First-principles data

r2SCAN+rVV10 run on TiO2:In,Mo (α-PbO2 type, 2 In_Ti + 1 Mo_Ti per 8 f.u.), lowest in energy of the arrangements tried, cell shape and volume relaxed, space group P1 (remark: not checked against measurements; the α-PbO2-type cell's phonons weren't tested) finished: shortest lattice constant = 4.640 Å, middle lattice constant = 4.990 Å, longest lattice constant = 5.650 Å, volume per formula unit = 32.70 Å³, largest displacement from an ideal site = 0.26 Å
r2SCAN+rVV10 run on anatase TiO2 with 2 Sc for Ti and 2 Ta for Ti in 8 formula units, lowest arrangement found, stress-free, space group P-1 (remark: not checked against measurements) finished: shortest lattice constant = 3.851 Å, middle lattice constant = 3.852 Å, longest lattice constant = 9.864 Å, volume per formula unit = 36.58 Å³, largest displacement from an ideal site = 0.17 Å
r2SCAN+rVV10 run on TiO2:Y,W (α-PbO2 type, 2 Y_Ti + 1 W_Ti per 8 f.u.), lowest in energy of the arrangements tried, cell shape and volume relaxed, space group P1 (remark: not checked against measurements; the α-PbO2-type cell is partly reconstructed; the α-PbO2-type cell's phonons weren't tested) finished: shortest lattice constant = 4.702 Å, middle lattice constant = 5.079 Å, longest lattice constant = 5.560 Å, volume per formula unit = 33.13 Å³, largest displacement from an ideal site = 0.62 Å
r2SCAN+rVV10 run on anatase TiO2 co-doped with 1 Ga on Ti and 1 Cl on O sites per 8 formula units, lowest in energy of the arrangements tried, cell shape and volume relaxed, space group P1 (remark: not checked against measurements) finished: shortest lattice constant = 3.689 Å, middle lattice constant = 4.268 Å, longest lattice constant = 9.328 Å, volume per formula unit = 36.71 Å³, largest displacement from an ideal site = 0.63 Å